Computed values

According to r²SCAN, He trapped at a vacancy of Ni in NiAl [Pm-3m] (remark: not checked against measurements) has a base-10 logarithm of the number of vacancies per host atom needed to bind half of the helium atoms at 100 °C of -40.8, a base-10 logarithm of the number of vacancies per host atom needed to bind half of the helium atoms at 400 °C of -22.2 and a base-10 logarithm of the number of vacancies per host atom needed to bind half of the helium atoms at 800 °C of -13.7. At the r²SCAN level, He bound to the N vacancy in WN (tungsten mononitride) [Pm-3m] (remark: not checked against measurements; a site further from the vacancy may bind it more) shows a base-10 logarithm of the number of vacancies per host atom needed to bind half of the helium atoms at 100 °C of -1.9, a base-10 logarithm of the number of vacancies per host atom needed to bind half of the helium atoms at 400 °C of -1.6 and a base-10 logarithm of the number of vacancies per host atom needed to bind half of the helium atoms at 800 °C of -1.4. According to PBEsol on rescaled r2SCAN geometries, vacancy-trapped helium in Ta (tantalum metal) [Im-3m] (remark: not checked against measurements) has a base-10 logarithm of the number of vacancies per host atom needed to bind half of the helium atoms at 100 °C of -22.3, a base-10 logarithm of the number of vacancies per host atom needed to bind half of the helium atoms at 400 °C of -12.4 and a base-10 logarithm of the number of vacancies per host atom needed to bind half of the helium atoms at 800 °C of -7.8. At the PBEsol on rescaled r2SCAN geometries level, He bound to the Sc vacancy in ScAl [Pm-3m] (remark: not checked against measurements) shows a base-10 logarithm of the number of vacancies per host atom needed to bind half of the helium atoms at 100 °C of -23.4, a base-10 logarithm of the number of vacancies per host atom needed to bind half of the helium atoms at 400 °C of -13.0 and a base-10 logarithm of the number of vacancies per host atom needed to bind half of the helium atoms at 800 °C of -8.2. According to PBEsol on rescaled r2SCAN geometries, He bound to the Si vacancy in TiSi2 (titanium disilicide) [Cmcm] (the lowest of the inequivalent Si sites) (remark: not checked against measurements) has a base-10 logarithm of the number of vacancies per host atom needed to bind half of the helium atoms at 100 °C of -31.4, a base-10 logarithm of the number of vacancies per host atom needed to bind half of the helium atoms at 400 °C of -17.9 and a base-10 logarithm of the number of vacancies per host atom needed to bind half of the helium atoms at 800 °C of -11.7. According to PBEsol on rescaled r2SCAN geometries, He trapped at a vacancy of Al in CoAl [Pm-3m] (remark: not checked against measurements; run without spin, though r2SCAN would give the crystal moments) has a base-10 logarithm of the number of vacancies per host atom needed to bind half of the helium atoms at 100 °C of -46.0, a base-10 logarithm of the number of vacancies per host atom needed to bind half of the helium atoms at 400 °C of -25.5 and a base-10 logarithm of the number of vacancies per host atom needed to bind half of the helium atoms at 800 °C of -15.9.